compound	symmetry	theory	volume-normalised absorption cross-section of a small spherical particle in water over 400–700 nm [μm²/μm³]	volume-normalised absorption cross-section of a small spherical particle in water over 700–1350 nm [μm²/μm³]
monoclinic Sc6SbAs5	No. 12	DFT-r2SCAN	12	4.1